Simulation summary

rVV10 gives Ti3Al in P63/mmc (+1% biaxial strain in the (11-20) plane) a calculated band-gap energy of 0.00 eV. Measurements on unstrained Ti3Al (P63/mmc) find a band gap of 0 eV (metallic, no gap).